tetragonal molybdenum silicide MoSi2 (space group #139), (001) cleavage through a layer of substitutional Sb on Si sites, C11b structure, 2.44 Sb per nm² or 1 per 4 primitive cells of the plane, charge-neutral cell, cleaved between atomic planes 1.33 Å apart, Si-terminated on both sides
functional: r2SCAN+rVV10 on r2SCAN geometries
remark: not checked against measurements
W_sep(with Sb) − W_sep(pure) per Sb atom for rigid cleavage: -2.07 eV
peak cohesive stress in unrelaxed cleavage, approximated by the stress at r2SCAN's peak-stress opening: 32.4 GPa
relative shift of the maximum traction from the pure-crystal value, estimated at the opening of maximum traction in r2SCAN: -10.9 %